Formula & Symmetry & Functional & Result \\
\hline
SrBiO3 & C2/c & r2SCAN meta-GGA & Bi–O nearest-neighbor distance 2.11 Å; Sr–O nearest-neighbor distance 2.51 Å \\
Cr2ScAgO8 & I-4m2, no. 119 & r2SCAN meta-GGA & Cr–O nearest-neighbor distance 1.65 Å; Sc–O nearest-neighbor distance 2.20 Å; Ag–O nearest-neighbor distance 2.28 Å \\